KTiPSe₅(001) surface (No. 12), t_film = 13.1 Å by HISS → theoretical band gap 2.21 eV
ordered Sc₀.₅Al₀.₅N (No. 6), neutral missing aluminum atom (site 3 of 4), 32-atom host supercell by DD-r²SCANH (remark: doubtful: the cell, or its vacuum, may be too small for this result) → theoretical widest gap near the Fermi level 2.244 eV, theoretical gap between filled and empty levels 2.244 eV, net spin moment of the cell 1 μB, largest spin moment on one atom 0.267 μB